DFT results

compound, system, method, remark, formation energy at the most stable site (charge +2) [eV], formation energy at the most stable site (charge 0) [eV]
an O vacancy in amorphous InGaZnO4 of low density (4.75 g/cm³), "168-atom sample no. 3, Fermi level at the conduction band minimum, against ½O2", HISS, a learned potential made the glass; not checked against measurements, 3.60, 2.70